Crystal	Symmetry	System	Theory	Remark	Result
HfTiS2Se2	Pm	-	PBEsol	doubtful	mean density of states in a window of roughly ±0.2 eV centred on EF 0.136 states/eV per atom
LiTaZr	P6_3/mmc	(10-10) facet, 4.1 Å thin film	optB88-vdW	-	mean density of states in a window of roughly ±0.2 eV centred on EF 1.212 states/eV per atom
MoNi	-	(110) film, about 11 Å thick ({100} on the underlying cubic axes), with Pt for the outermost Ni	r2SCAN	-	mean density of states in a window of roughly ±0.2 eV centred on EF 0.975 states/eV per atom
titanium monosilicide (TiSi)	Cmmm	(100) facet, 7.2 Å thin film	LDA	-	mean density of states in a window of roughly ±0.2 eV centred on EF 0.683 states/eV per atom
MoW2	Cmmm	-	r2SCAN	-	mean density of states in a window of roughly ±0.2 eV centred on EF 0.464 states/eV per atom
GePdPtSi	Pmn2_1	(100) facet, 7.2 Å thin film	PBE	-	mean density of states in a window of roughly ±0.2 eV centred on EF 0.447 states/eV per atom
fluorite-type nickel disilicide	-	-	LDA	-	mean density of states in a window of roughly ±0.2 eV centred on EF 0.290 states/eV per atom; Fermi-surface average of vF 6.892 10⁵ m/s
CCr2NNb2	P4mm	(110) facet, 8.6 Å thin film	PBEsol	doubtful	mean density of states in a window of roughly ±0.2 eV centred on EF 0.628 states/eV per atom